Simulation summary

* La2InGe (Amm2), (010) surface, 6.9 Å film: r2SCAN meta-GGA (remark: doubtful: the cell's symmetry or starting geometry may have kept it from a lower structure) work function φ 3.24 eV
* IrCo₄Ni₃(112̄0) surface (P3m1, no. 156), 3.8 Å thick film: HSE06 hybrid DFT work function φ 4.22 eV